{"compound": "ScRhGe(20-21)", "space_group": "P-62m, #189", "method": "r2SCAN", "work function [eV]": 4.09}
{"compound": "AgFe2V3O12", "space_group": "P-1, #2", "method": "r2SCAN+U", "volume [Å³ per atom]": 13.5}
{"compound": "CoPt8", "space_group": "I4/mmm", "system": "(411) surface", "method": "r2SCAN", "surface energy [J/m²]": 1.90}
{"compound": "V2Mn3Al", "space_group": "Cmmm, #65", "method": "r2SCAN", "ratio of the second-greatest to the greatest of the three principal plasma energies": 0.95, "share of sunlight that a flat surface absorbs [%]": 48, "transmittance of daylight through a film 10 nm thick [%]": 20, "plasmonic quality −ε1/ε2 at 633 nm": 0.00, "reflectance at 633 nm [%]": 50, "contrast of the reflectance between polarisations at 633 nm [points]": 1}
{"compound": "ScHf3N2", "space_group": "P-3m1, #164", "method": "r2SCAN", "shear modulus [GPa]": 73, "Young's modulus [GPa]": 190}
{"compound": "CaGa4O7", "space_group": "C2/c, #15", "method": "r2SCAN0", "electronic permittivity": 2.88, "lowest optical vibration at Γ [cm⁻¹]": 88, "highest vibration at Γ, with the longitudinal shift [cm⁻¹]": 870}
{"compound": "melilite-type Ba2MgGe2O7", "method": "HSE06 with independent particles", "Abbe number on HSE06's bands": 51.6, "electronic permittivity by independent particles on HSE06's bands": 2.85}
{"compound": "Ag2SnTe2Se", "space_group": "Cmc2_1, #36", "method": "r2SCAN+rVV10", "shear modulus [GPa]": 12, "Young's modulus [GPa]": 32}
{"compound": "Li2ThCl6", "space_group": "P-31m, #162", "method": "r2SCAN", "volume [Å³ per atom]": 24.3}
{"compound": "CuV2O6", "space_group": "P-1", "system": "gap: HSE06, wavelength: 193, thickness: 500", "method": "r2SCAN", "computed Kane energy of the transition across the least direct gap [eV]": 0.05}
{"compound": "CuAuTeSe3", "space_group": "P2_1/m, #11", "method": "HSE06", "computed band gap [eV]": 0.49}
{"compound": "Te2Se", "space_group": "P6_3mc, #186", "method": "an independent-particle absorption spectrum (r2SCAN, shifted to HSE06's gap)", "computed height of the onset of absorption above the band gap [eV]": 0.14, "birefringence at 589 nm": 0.610, "refractive index at 589 nm": 5.28}
{"compound": "rocksalt MgS", "method": "DD-RSH-CAM", "computed excess of the least direct gap over the band gap by DD-RSH-CAM [eV]": 0.97}
{"compound": "In3Se2S2", "space_group": "C2/m", "method": "r2SCAN+rVV10", "plasma frequency along a [eV]": 1.88, "plasma frequency along b [eV]": 4.13, "plasma frequency along c [eV]": 4.12, "highest plasma frequency of any direction [eV]": 4.13}
{"compound": "Y4IrCd", "space_group": "F-43m, #216", "method": "r2SCAN", "spin polarisation of the current, negative for the minority spin [%]": 0.00, "lowest plasma frequency of any direction [eV]": 1.66, "highest plasma frequency of any direction [eV]": 1.66, "resistivity times mean free path [10⁻¹⁶ Ω m²]": 34.7, "resistivity times mean free path, along the best axis [10⁻¹⁶ Ω m²]": 34.7, "resistivity times mean free path, along the worst axis [10⁻¹⁶ Ω m²]": 34.7}
{"compound": "Tl2SrO4", "space_group": "Pnma", "method": "the Wannier-Mott model (on r2SCAN's masses and permittivity)", "binding energy of the exciton by the Wannier-Mott model [eV]": 0.063, "radius of the exciton by the Wannier-Mott model [Å]": 19.4}
{"compound": "InSnSb", "space_group": "P3m1, #156", "method": "r2SCAN+rVV10", "shear modulus [GPa]": 24, "Young's modulus [GPa]": 62}
{"compound": "Ti3GeO8", "space_group": "P2/m, #10", "method": "HSE06", "computed least direct gap [eV]": 3.26, "computed band gap with spin-orbit coupling [eV]": 3.26, "density [g/cm³]": 4.74, "energy above competing phases [meV/atom]": 28}
{"compound": "LuNbC2", "space_group": "R-3m, #166", "method": "phonons alone in PBEsol, at 300 K", "mean free path of electrons at 300 K [nm]": 12.6}
{"compound": "Ca5CuSi3", "space_group": "P6_3/mcm, #193", "method": "r2SCAN", "energy of formation [eV per atom]": -0.28}
{"compound": "LuScO3", "space_group": "P6_3cm, #185", "method": "HSE06", "computed band gap [eV]": 4.72}
{"compound": "ZrMoN2", "space_group": "P63/mmc", "method": "r2SCAN", "net moment [μB per atom]": 0.00}
{"compound": "BaAu2S2", "space_group": "I4_1/amd, #141", "method": "HSEsol", "net moment [μB per atom]": 0.00}
{"compound": "Pd7Cu", "space_group": "Fm-3m", "system": "(110) surface", "method": "r2SCAN", "work function [eV]": 4.79}